{"compound": "Pt5Ge", "space_group": "C2/m", "method": "r2SCAN", "unscreened plasma energy of free electrons [eV]": 4.13, "least unscreened plasma energy over polarisations [eV]": 3.82, "plasmonic quality −ε1/ε2 at 633 nm": 0.39, "sunlight absorbed by an opaque piece [%]": 33, "daylight through a 10 nm film [%]": 19, "mean interband ε2 from 800 to 2500 nm": 62}
{"compound": "Ta3Au4", "space_group": "I4/mmm", "method": "r2SCAN", "resistivity times mean free path along worst axis [×10⁻¹⁶ Ω m²]": 58.0}
{"compound": "In4IrLa", "space_group": "Pmma", "method": "r2SCAN", "mean Bader charge (La) [e]": 1.39, "mean Bader charge (Ir) [e]": -1.44, "mean Bader charge (In) [e]": 0.01}
{"compound": "Y2ZnTiO6", "space_group": "R3", "method": "HSE06", "calculated least direct gap [eV]": 5.27, "calculated band gap with spin-orbit coupling [eV]": 5.13}